Simulation summary

Zn migration by the interstitial mechanism in Zr [P63/mmc] was studied in r2SCAN meta-GGA, where its magnetic moment of Zn (at the transition state) equals 0 μB, its relaxation volume (at the transition state) equals 16.2 Å³ and its shortest Zn-Zr distance (at the transition state) equals 2.53 Å.